{"formula": "non-crystalline In–Ga–Zn oxide with [In]:[Ga]:[Zn] = 2:1:3", "case": "O atom (bonded to 2 Ga and 1 Zn; to 2 Ga and 2 Zn without the defect; 2.57 Å from the defect) at an O vacancy (charge 0; the missing O was bonded to 1 In, 1 Ga and 2 Zn; nearest metals Zn at 1.6 Å, Zn at 1.6 Å, In at 2.0 Å, Ga at 2.3 Å and Zn at 3.3 Å)", "xc": "r2SCAN", "remark": "not checked against measurements; a learned potential made the glass; with the core hole its sign may differ", "initial-state O 1s binding-energy shift (relative to its element's mean in the defect-free film) [eV]": 0.56, "initial-state O 1s binding-energy shift (relative to the same atom without the defect) [eV]": 0.32}
{"formula": "indium zinc oxide (amorphous, 5 In per 1 Zn)", "case": "O atom (bonded to 3 In and 1 Zn; 2.91 Å from the defect) at interstitial H (charge -1; as H on metal; nearest metals In at 1.8 Å, In at 2.1 Å, In at 2.8 Å, In at 3.1 Å and In at 3.2 Å)", "xc": "r2SCAN", "remark": "not checked against measurements; a learned potential made the glass; usually not the lowest form at this charge; without the cell's charged background, about 0.2 eV higher per unit of positive charge; with the core hole its sign may differ", "initial-state O 1s binding-energy shift (relative to its element's mean in the defect-free film) [eV]": -0.16, "initial-state O 1s binding-energy shift (relative to the same atom without the defect) [eV]": 0.06}
{"formula": "non-crystalline In–Ga–Zn oxide with [In]:[Ga]:[Zn] = 3:2:1", "case": "O atom (bonded to 3 In and 1 Zn; 2.29 Å from the defect) at interstitial H (charge +1; as a hydroxyl; nearest metals Zn at 2.3 Å, Ga at 2.4 Å, In at 2.6 Å, Ga at 3.0 Å and In at 3.0 Å)", "xc": "r2SCAN", "remark": "not checked against measurements; a learned potential made the glass; without the cell's charged background, about 0.2 eV higher per unit of positive charge; with the core hole its sign may differ", "initial-state O 1s binding-energy shift (relative to its element's mean in the defect-free film) [eV]": -0.17, "initial-state O 1s binding-energy shift (relative to the same atom without the defect) [eV]": 0.01}
{"formula": "gallium zinc oxide (amorphous, 1 Ga per 1 Zn)", "case": "O atom (bonded to 1 Ga and 3 Zn; 3.99 Å from the defect) at interstitial H (charge +1; as a hydroxyl; nearest metals Zn at 2.4 Å, Ga at 2.4 Å, Zn at 2.4 Å, Ga at 2.6 Å and Zn at 3.0 Å)", "xc": "r2SCAN", "remark": "not checked against measurements; a learned potential made the glass; without the cell's charged background, about 0.2 eV higher per unit of positive charge; with the core hole its sign may differ", "initial-state O 1s binding-energy shift (relative to its element's mean in the defect-free film) [eV]": 0.61, "initial-state O 1s binding-energy shift (relative to the same atom without the defect) [eV]": 0.15}
{"formula": "amorphous In-Ga oxide (In:Ga = 1:2)", "case": "O atom (bonded to 1 In and 2 Ga; 2.83 Å from the defect) at an O vacancy (charge +2; the missing O was bonded to 2 In and 2 Ga; nearest metals In at 2.0 Å, Ga at 2.3 Å, Ga at 2.4 Å, In at 2.5 Å and In at 3.5 Å)", "xc": "r2SCAN", "remark": "not checked against measurements; a learned potential made the glass; without the cell's charged background, about 0.2 eV higher per unit of positive charge; with the core hole its sign may differ", "initial-state O 1s binding-energy shift (relative to its element's mean in the defect-free film) [eV]": 0.33, "initial-state O 1s binding-energy shift (relative to the same atom without the defect) [eV]": 0.01}
{"formula": "gallium zinc oxide (amorphous, 2 Ga per 1 Zn)", "case": "O atom (neighbours Ga at 1.82 Å (which has 4 O), Zn at 1.92 Å (4 O), Zn at 1.94 Å (5 O); 2.74 Å from the defect) at interstitial H (charge -1; as H on metal; nearest metals Ga at 1.6 Å, Ga at 2.7 Å, Zn at 2.8 Å, Zn at 3.0 Å and Ga at 3.0 Å)", "xc": "r2SCAN", "remark": "not checked against measurements; a learned potential made the glass; usually not the lowest form at this charge; includes a lasting rearrangement of the glass; without the cell's charged background, about 0.2 eV higher per unit of positive charge; with the core hole its sign may differ", "initial-state O 1s binding-energy shift (relative to its element's mean in the defect-free film) [eV]": -0.77, "initial-state O 1s binding-energy shift (relative to the same atom without the defect) [eV]": -1.01}
{"formula": "non-crystalline In–Ga–Zn oxide with [In]:[Ga]:[Zn] = 1:3:6", "case": "O atom (neighbours Zn at 2.04 Å (which has 5 O), Zn at 2.07 Å (4 O), In at 2.08 Å (5 O), Zn at 2.15 Å (4 O); 2.41 Å from the defect) at an O vacancy (charge +2; the missing O was bonded to 1 In and 3 Zn; nearest metals Zn at 2.2 Å, Zn at 2.2 Å, Zn at 2.3 Å, In at 2.4 Å and Zn at 3.0 Å)", "xc": "r2SCAN", "remark": "not checked against measurements; a learned potential made the glass; includes a lasting rearrangement of the glass; without the cell's charged background, about 0.2 eV higher per unit of positive charge; with the core hole its sign may differ", "initial-state O 1s binding-energy shift (relative to its element's mean in the defect-free film) [eV]": 0.33, "initial-state O 1s binding-energy shift (relative to the same atom without the defect) [eV]": 1.19}
{"formula": "amorphous Ga-Zn oxide (Ga:Zn = 1:2)", "case": "O atom (bonded to 1 Ga and 2 Zn; 2.79 Å from the defect) at an O vacancy (charge +2; the missing O was bonded to 1 Ga and 3 Zn; nearest metals Zn at 2.1 Å, Ga at 2.3 Å, Zn at 2.5 Å, Zn at 2.7 Å and Zn at 2.9 Å)", "xc": "r2SCAN", "remark": "not checked against measurements; a learned potential made the glass; includes a lasting rearrangement of the glass; without the cell's charged background, about 0.2 eV higher per unit of positive charge; with the core hole its sign may differ", "initial-state O 1s binding-energy shift (relative to its element's mean in the defect-free film) [eV]": 0.42, "initial-state O 1s binding-energy shift (relative to the same atom without the defect) [eV]": 0.34}
{"formula": "non-crystalline In–Ga–Zn oxide with [In]:[Ga]:[Zn] = 5:1:3", "case": "O atom (bonded to 2 In and 2 Zn; 3.81 Å from the defect) at an O vacancy holding one H (charge +1; as H on metal; the missing O was bonded to 2 In and 2 Zn; nearest metals In at 1.9 Å, Zn at 2.0 Å, Zn at 2.4 Å, In at 2.6 Å and Ga at 3.5 Å)", "xc": "r2SCAN", "remark": "not checked against measurements; a learned potential made the glass; without the cell's charged background, about 0.2 eV higher per unit of positive charge; with the core hole its sign may differ", "initial-state O 1s binding-energy shift (relative to its element's mean in the defect-free film) [eV]": -0.40, "initial-state O 1s binding-energy shift (relative to the same atom without the defect) [eV]": -0.13}
{"formula": "non-crystalline In–Ga–Zn oxide with [In]:[Ga]:[Zn] = 3:1:1", "case": "O atom (bonded to 3 In; 3.58 Å from the defect) at an O vacancy holding two H (charge +2; as one H on metal and a hydroxyl; the missing O was bonded to 3 In and 1 Zn; nearest metals In at 2.1 Å, In at 2.2 Å, Zn at 2.7 Å, In at 2.7 Å and Zn at 2.9 Å)", "xc": "r2SCAN", "remark": "not checked against measurements; a learned potential made the glass; without the cell's charged background, about 0.2 eV higher per unit of positive charge; with the core hole its sign may differ", "initial-state O 1s binding-energy shift (relative to its element's mean in the defect-free film) [eV]": 0.03, "initial-state O 1s binding-energy shift (relative to the same atom without the defect) [eV]": 0.11}
{"formula": "non-crystalline In–Ga–Zn oxide with [In]:[Ga]:[Zn] = 1:2:1", "case": "O atom (bonded to 2 In and 1 Zn; 2.93 Å from the defect) at an O vacancy holding one H (charge +1; as H on metal; the missing O was bonded to 2 In, 1 Ga and 1 Zn; nearest metals Zn at 2.0 Å, In at 2.2 Å, In at 2.3 Å, Ga at 2.5 Å and In at 3.3 Å)", "xc": "r2SCAN", "remark": "not checked against measurements; a learned potential made the glass; without the cell's charged background, about 0.2 eV higher per unit of positive charge; with the core hole its sign may differ", "initial-state O 1s binding-energy shift (relative to its element's mean in the defect-free film) [eV]": -0.52, "initial-state O 1s binding-energy shift (relative to the same atom without the defect) [eV]": 0.13}
{"formula": "indium gallium oxide (amorphous, 1 In per 1 Ga)", "case": "O atom (bonded to 3 Ga; 3.07 Å from the defect) at an O vacancy (charge +2; the missing O was bonded to 3 Ga; nearest metals Ga at 2.2 Å, Ga at 2.2 Å, Ga at 2.8 Å, Ga at 2.9 Å and Ga at 3.5 Å)", "xc": "r2SCAN", "remark": "not checked against measurements; a learned potential made the glass; without the cell's charged background, about 0.2 eV higher per unit of positive charge; with the core hole its sign may differ", "initial-state O 1s binding-energy shift (relative to its element's mean in the defect-free film) [eV]": 0.39, "initial-state O 1s binding-energy shift (relative to the same atom without the defect) [eV]": 0.05}
{"formula": "amorphous Ga-Zn oxide (Ga:Zn = 5:1)", "case": "O atom (bonded to 3 Ga; 2.95 Å from the defect) at an O vacancy holding one H (charge +1; as H on metal; the missing O was bonded to 3 Ga; nearest metals Ga at 1.7 Å, Ga at 1.8 Å, Ga at 2.6 Å, Ga at 3.3 Å and Ga at 3.4 Å)", "xc": "r2SCAN", "remark": "not checked against measurements; a learned potential made the glass; includes a lasting rearrangement of the glass; without the cell's charged background, about 0.2 eV higher per unit of positive charge; with the core hole its sign may differ", "initial-state O 1s binding-energy shift (relative to its element's mean in the defect-free film) [eV]": 0.39, "initial-state O 1s binding-energy shift (relative to the same atom without the defect) [eV]": 0.19}
{"formula": "gallium zinc oxide (amorphous, 1 Ga per 5 Zn)", "case": "O atom (bonded to 4 Zn; 3.57 Å from the defect) at an O vacancy (charge +2; the missing O was bonded to 1 Ga and 3 Zn; nearest metals Zn at 2.3 Å, Zn at 2.4 Å, Zn at 2.5 Å, Ga at 3.1 Å and Zn at 3.4 Å)", "xc": "r2SCAN", "remark": "not checked against measurements; a learned potential made the glass; includes a lasting rearrangement of the glass; without the cell's charged background, about 0.2 eV higher per unit of positive charge; with the core hole its sign may differ", "initial-state O 1s binding-energy shift (relative to its element's mean in the defect-free film) [eV]": 0.36, "initial-state O 1s binding-energy shift (relative to the same atom without the defect) [eV]": 0.29}
{"formula": "indium zinc oxide (amorphous, 1 In per 5 Zn)", "case": "O atom (bonded to 1 In and 3 Zn; 3.26 Å from the defect) at interstitial H (charge +1; as a hydroxyl; nearest metals Zn at 2.4 Å, Zn at 2.5 Å, Zn at 2.5 Å, Zn at 2.6 Å and Zn at 2.6 Å)", "xc": "r2SCAN", "remark": "not checked against measurements; a learned potential made the glass; includes a lasting rearrangement of the glass; without the cell's charged background, about 0.2 eV higher per unit of positive charge; with the core hole its sign may differ", "initial-state O 1s binding-energy shift (relative to its element's mean in the defect-free film) [eV]": 0.20, "initial-state O 1s binding-energy shift (relative to the same atom without the defect) [eV]": -0.06}
{"formula": "amorphous In-Ga oxide (In:Ga = 2:1)", "case": "O atom (bonded to 1 In and 2 Ga; 3.42 Å from the defect) at an O vacancy (charge +2; the missing O was bonded to 2 In and 2 Ga; nearest metals Ga at 2.3 Å, Ga at 2.3 Å, In at 2.4 Å, In at 2.4 Å and In at 3.6 Å)", "xc": "r2SCAN", "remark": "not checked against measurements; a learned potential made the glass; without the cell's charged background, about 0.2 eV higher per unit of positive charge; with the core hole its sign may differ", "initial-state O 1s binding-energy shift (relative to its element's mean in the defect-free film) [eV]": 0.64, "initial-state O 1s binding-energy shift (relative to the same atom without the defect) [eV]": 0.37}